With DFT (LDA), we obtain for Ba2CoO3 (Immm, No. 71) a density of states within about 0.2 eV of the Fermi level of 0.864 states/eV per atom and a spin polarisation near the Fermi level of -88.18 %.
Calculations on K2HgSiSe4 (I-42m) with HISS (remark: without LO-TO splitting) yield a top optical phonon of 426 cm-1.
Calculations on ordered Cd0.5Zn0.5S0.75Se0.25 (Pmm2, No. 25) with DFT-PBEsol (remark: doubtful) yield a static permittivity of 10.0.
With DFT-PBEsol, we obtain for Ca2ZrSnN4 (P2/m, No. 10) (at 6 GPa) a volume of 12.6 Å³/atom.
Calculations on SrCaGaSbO6 (I-4, No. 82) with MACE-MPA-0 (machine-learned potential) (remark: doubtful: the cell and its end members may not have kept one structure) yield an energy of mixing from Sr2GaSbO6 and Ca2GaSbO6 in the I4/m structure of 3.214 meV/atom.
Calculations on AuPt2Sn (P4/mmm, No. 123) with DFT-r2SCAN yield a density of states within about 0.2 eV of the Fermi level of 0.440 states/eV per atom and a mean Fermi velocity of 5.925 10⁵ m/s.
With DFT-PBEsol, we obtain for HfCoNiSi2 (I-4m2) a transverse speed of sound in a polycrystal of 3.152 km/s and an elastic Debye temperature of 444.4 K.
With HSE12s, we obtain for Fe6Co4NiPd (C2/m, No. 12) (remark: doubtful: the cell isn't fully relaxed) a computed band gap of 0.00 eV.